- In4NPAs2 (space group P3m1), at 2 GPa: DFT (LDA) mean density of states in a window of roughly ±0.2 eV centred on E_F 0.103 states/eV per atom
- V2B (space group I4/mcm), at 20 GPa: WC mean density of states in a window of roughly ±0.2 eV centred on E_F 0.582 states/eV per atom
- HgSnSTe (space group P4/mmm): WC mean density of states in a window of roughly ±0.2 eV centred on E_F 0.253 states/eV per atom, ⟨v_F⟩ 7.506 10⁵ m/s
- tetragonal V2PdSi2 (space group P4/mbm, no. 127), -1.5% (001) biaxial strain: DFT-PBEsol mean density of states in a window of roughly ±0.2 eV centred on E_F 0.830 states/eV per atom, strain-induced change in total energy 5.408 meV per atom, mean in-plane normal stress in the tension-positive convention -4.243 GPa
- hexagonal Ti4NiGaN2 (space group P-6m2, no. 187): WC mean density of states in a window of roughly ±0.2 eV centred on E_F 0.732 states/eV per atom
- cubic Ni2AuSn (space group F-43m, no. 216): DFT-r2SCAN mean density of states in a window of roughly ±0.2 eV centred on E_F 0.584 states/eV per atom, ⟨v_F⟩ 6.176 10⁵ m/s
- rhombohedral Au2CuSn (space group R3m, no. 160): DFT-r2SCAN mean density of states in a window of roughly ±0.2 eV centred on E_F 0.329 states/eV per atom, ⟨v_F⟩ 10.10 10⁵ m/s
- δ-hafnium(III) nitride: GW (G₀W₀@PBE) mean density of states in a window of roughly ±0.2 eV centred on E_F 0.291 states/eV per atom, ⟨v_F⟩ 11.54 10⁵ m/s
- orthorhombic Ti2Cu3Ni (space group Cmmm, no. 65): optB88-vdW mean density of states in a window of roughly ±0.2 eV centred on E_F 1.163 states/eV per atom
- tetragonal Fe5PtNi2 (space group I4/mmm, no. 139): DFT-PBEsol mean density of states in a window of roughly ±0.2 eV centred on E_F 0.921 states/eV per atom, DOS spin polarization near E_F -52.86 %, maximum atom-resolved spin moment 2.632 μB
- monoclinic BaAs3 (space group C2/m, no. 12), uniaxial strain ε = +1% along [001]: DFT-PBEsol mean density of states in a window of roughly ±0.2 eV centred on E_F 0.122 states/eV per atom, strain-induced change in total energy 0.420 meV per atom, axial stress under uniaxial loading (tensile positive) 0.512 GPa
- monoclinic ZrNbSe4 (space group P2/m, no. 10): rev-vdW-DF2 mean density of states in a window of roughly ±0.2 eV centred on E_F 0.444 states/eV per atom
- monoclinic In4AlN3P2 (space group Cm, no. 8): r2SCAN-L mean density of states in a window of roughly ±0.2 eV centred on E_F 0.042 states/eV per atom
- cubic ErPdAs (space group F-43m, no. 216), constrained to the ErPdSb lattice: PBEsol+SOC mean density of states in a window of roughly ±0.2 eV centred on E_F 2.586 states/eV per atom, maximum atom-resolved spin moment 2.455 μB, max. abs. orbital moment on a single atom 3.394 μB
- tetragonal Ca2CdPt4Ge3 (space group P-4m2, no. 115): rev-vdW-DF2 mean density of states in a window of roughly ±0.2 eV centred on E_F 0.559 states/eV per atom
- orthorhombic IrCo3 (space group Imm2, no. 44), -0.8% (001) biaxial strain: DFT-r2SCAN mean density of states in a window of roughly ±0.2 eV centred on E_F 0.790 states/eV per atom, ⟨v_F⟩ 3.382 10⁵ m/s, DOS spin polarization near E_F -42.84 %, maximum atom-resolved spin moment 1.839 μB